Task: estimate the DFT (PBEsol) result for TiMo3Al8 in Pm.
Answer: electronic density of states near the Fermi level (within about 0.4 eV) 0.568 states/eV per atom

Q: What does DFT-LDA give for ScAg2O4 in I41/a (remark: doubtful: the average over energy may be far from the value at the Fermi level itself, and can even change the other way)?
A: The electronic density of states near the Fermi level (within about 0.4 eV) is 0.511 states/eV per atom.

Task: estimate the r2SCAN meta-GGA result for Sn6Pb5Si5 in P3m1 (on the lattice of Sn6Ge5Si5).
Answer: electronic density of states near the Fermi level (within about 0.4 eV) 0.191 states/eV per atom

Task: estimate the DFT (PBEsol) result for Al6Cu2MoNb3 in P3m1, #156 (sheared by +4.5% between the [11-20] and [0001] axes).
Answer: electronic density of states near the Fermi level (within about 0.4 eV) 0.355 states/eV per atom, strain energy Es 10.28 meV/atom and shear stress τ 4.936 GPa

Task: estimate the r2SCAN meta-GGA result for AlRu3U2 in P63/mmc, #194.
Answer: electronic density of states near the Fermi level (within about 0.4 eV) 1.494 states/eV per atom

Task: estimate the mBEEF result for Sn5S7 in P-3m1.
Answer: electronic density of states near the Fermi level (within about 0.4 eV) 0.353 states/eV per atom

Q: What does DFT (PBEsol) give for Ni3P-type GeTa3 ((001) biaxial strain, ε = +1.5%)?
A: The electronic density of states near the Fermi level (within about 0.4 eV) is 0.666 states/eV per atom, the strain energy Es is 8.604 meV/atom and the average in-plane stress (σxx + σyy)/2 (tensile > 0) is 5.456 GPa.

Q: What does r2SCAN meta-GGA give for Y6Sb5S in C2/m?
A: The electronic density of states near the Fermi level (within about 0.4 eV) is 0.195 states/eV per atom.

Task: estimate the DFT (PBEsol) result for C14 ZrMn2 in P63/mmc (spins ferromagnetic).
Answer: electronic density of states near the Fermi level (within about 0.4 eV) 1.282 states/eV per atom, spin polarization near the Fermi level 12.77 % and maximum site-projected spin moment 0.874 Bohr magnetons

Task: estimate the N12 result for AlAu6GaSr4 in Fmm2, #42.
Answer: electronic density of states near the Fermi level (within about 0.4 eV) 0.518 states/eV per atom

Task: estimate the r2SCAN meta-GGA result for Rh5CuAl6 in Cmmm.
Answer: electronic density of states near the Fermi level (within about 0.4 eV) 0.362 states/eV per atom, G_VRH 75.99 GPa, isotropic Young's modulus in the Voigt–Reuss–Hill (VRH) scheme 202.2 GPa, Voigt-Reuss-Hill Poisson ratio ν_VRH 0.331, longitudinal sound velocity vl (polycrystalline) 6.222 km s⁻¹ and shear sound speed (polycrystalline) 3.129 km s⁻¹

Q: What does HSE06 hybrid DFT give for CdHgSe2 in P4/mmm, #123 (under 1 GPa pressure)?
A: The electronic density of states near the Fermi level (within about 0.4 eV) is 0.270 states/eV per atom.

Q: What does DFT (PBEsol) give for As2B7P6Sb in P3m1, #156?
A: The electronic density of states near the Fermi level (within about 0.4 eV) is 0.070 states/eV per atom.

Task: estimate the r2SCAN meta-GGA result for Sc6TeSe4 in C2/m.
Answer: electronic density of states near the Fermi level (within about 0.4 eV) 0.629 states/eV per atom

Q: What does DFT (PBEsol) give for Mg4ZrTiFe2Rh8 in I4/mmm (remark: doubtful: the average over energy may be far from the value at the Fermi level itself, and can even change the other way)?
A: The electronic density of states near the Fermi level (within about 0.4 eV) is 0.382 states/eV per atom and the spin polarization near the Fermi level is -0.30 %.

Task: estimate the r2SCAN meta-GGA result for TaV15 in Cmmm, #65.
Answer: electronic density of states near the Fermi level (within about 0.4 eV) 1.568 states/eV per atom

Q: What does optB86b-vdW give for Se10Ti4Zr in P-3m1, #164 (under 1 GPa pressure)?
A: The electronic density of states near the Fermi level (within about 0.4 eV) is 0.380 states/eV per atom.

Q: What does HSE06 hybrid DFT give for Co9FePt2 in P3m1, #156 (+3% equibiaxial strain in (11-20), other strain components zero) (remark: doubtful: the cells may be in different spin or electronic states, so their differences needn't come from the stated change)?
A: The electronic density of states near the Fermi level (within about 0.4 eV) is 0.287 states/eV per atom, the spin polarization near the Fermi level is -18.37 % and the maximum site-projected spin moment is 3.190 Bohr magnetons.

Task: estimate the r2SCAN meta-GGA result for CoGeZr in Pnma, #62 ((001) biaxial strain, ε = -0.5%).
Answer: electronic density of states near the Fermi level (within about 0.4 eV) 0.666 states/eV per atom, strain energy Es 0.643 meV/atom and average in-plane stress (σxx + σyy)/2 (tensile > 0) -1.388 GPa

Task: estimate the rev-vdW-DF2 result for BGaN2 in P-6m2, #187.
Answer: electronic density of states near the Fermi level (within about 0.4 eV) 0.071 states/eV per atom

Q: What does DFT-LDA give for C6H8N8S8 in C2/m, #12 (under 3 GPa pressure)?
A: The electronic density of states near the Fermi level (within about 0.4 eV) is 0.124 states/eV per atom.

Q: What does SOGGA give for Pt2SiSn in Fdd2, #43 (fixed Pt2GeSn cell)?
A: The electronic density of states near the Fermi level (within about 0.4 eV) is 0.387 states/eV per atom.

Task: estimate the DFT-LDA result for O4TiW in I41md, #109 ((001) biaxial strain, ε = +2.4%) (remark: doubtful: the average over energy may be far from the value at the Fermi level itself, and can even change the other way).
Answer: electronic density of states near the Fermi level (within about 0.4 eV) 0.495 states/eV per atom

Task: estimate the PBEsol+SOC result for TaTiCo10 in Pmmm.
Answer: electronic density of states near the Fermi level (within about 0.4 eV) 1.105 states/eV per atom, maximum site-projected spin moment 1.427 Bohr magnetons and largest single-atom μ_orb (magnitude) 0.066 Bohr magnetons

Q: What does HSE06 hybrid DFT give for GaIn3PdSr in Cm, #8?
A: The electronic density of states near the Fermi level (within about 0.4 eV) is 0.329 states/eV per atom.

Q: What does DFT (PBEsol) give for AgAuPd2W2 in Imma, #74?
A: The electronic density of states near the Fermi level (within about 0.4 eV) is 0.457 states/eV per atom.

Q: What does DFT (PBEsol) give for Ba7Bi2GaO2 in I4/mmm, #139?
A: The electronic density of states near the Fermi level (within about 0.4 eV) is 0.480 states/eV per atom.

Q: What does r2SCAN meta-GGA give for Ni6CoSi7 in P4/mmm (-1.5% biaxial strain in the (100) plane)?
A: The electronic density of states near the Fermi level (within about 0.4 eV) is 0.328 states/eV per atom and the average in-plane stress (σxx + σyy)/2 (tensile > 0) is -0.366 GPa.

Task: estimate the DFT (PBEsol) result for Co2Ir12Ni in I4/m, #87.
Answer: electronic density of states near the Fermi level (within about 0.4 eV) 1.129 states/eV per atom, spin polarization near the Fermi level -1.85 % and maximum site-projected spin moment 1.155 Bohr magnetons

Q: What does DFT (PBEsol) give for Cd4MnPd5 in P4/mmm, #123 (magnetic ordering: ferromagnetic)?
A: The electronic density of states near the Fermi level (within about 0.4 eV) is 0.329 states/eV per atom, the spin polarization near the Fermi level is -10.18 % and the maximum site-projected spin moment is 3.873 Bohr magnetons.

Task: estimate the OFR2 result for S8Ta2VW in P3m1, #156 (remark: doubtful).
Answer: electronic density of states near the Fermi level (within about 0.4 eV) 0.398 states/eV per atom and spin polarization near the Fermi level -14.98 %

Task: estimate the r2SCAN meta-GGA result for PbGe14Si in P3m1 (at 1 GPa).
Answer: electronic density of states near the Fermi level (within about 0.4 eV) 0.095 states/eV per atom